Computed values

Task: estimate the HSE06 result for a stack of amorphous HfO2 between TaN(001) electrodes with 4.8 more O per nm² (interface 1) (remark: one small model of the interface; this method failed its lab check).
Answer: electron Schottky barrier height at the metal/oxide interface 1.71 eV

Task: estimate the r2SCAN result for a stack of orthorhombic Hf0.5Zr0.5O2 between TiN(111) electrodes with 5.6 more O per nm² (at interface 2) (remark: one small model of the interface; the same calculation in HSE06 failed its lab check).
Answer: electron Schottky barrier height at the metal/oxide interface 0.75 eV

Task: estimate the r2SCAN result for an amorphous Al2O3 film with TaN(001) top and bottom electrodes (at interface 2) (remark: one small model of the interface; the same calculation in HSE06 failed its lab check).
Answer: electron Schottky barrier height at the metal/oxide interface 0.66 eV

Task: estimate the PBEsol result for a stack of monoclinic HfO2(010) between TiN(001) electrodes with 7.5 more O per nm² (at interface 2) (remark: one small model of the interface; the same calculation in HSE06 failed its lab check).
Answer: electron Schottky barrier height at the metal/oxide interface 1.68 eV